Calculated properties

HSE gives Ti on Si's site next to interstitial O in 4H-SiC (P63mc) (4H polytype, charge +1, spin 1/2, on the quasi-cubic site of Si, about Cs symmetry, nucleus: Si with 4 C at 1.87 to 1.91 Å, 4.75 Å from the atom with the most spin) (remark: the isotropic part lacks core polarization) an isotropic ²⁹Si hyperfine parameter A_iso of -16.4 MHz and an axial component b of the ²⁹Si hyperfine tensor (A∥ = a + 2b) of -3.25 MHz.
PBEsol on HSE06 geometries predicts that Au on Si's site next to S on Si's site in diamond cubic Si (Fd-3m) (charge 0, spin 1/2, about Cs symmetry, nucleus: Si with 4 Si at 2.35 to 2.36 Å, 5.86 Å from the atom with the most spin, mean of 2 alike) (remark: the isotropic part lacks core polarization) has an isotropic ²⁹Si hyperfine parameter A_iso of -7.39 MHz and an axial component b of the ²⁹Si hyperfine tensor (A∥ = a + 2b) of -1.96 MHz.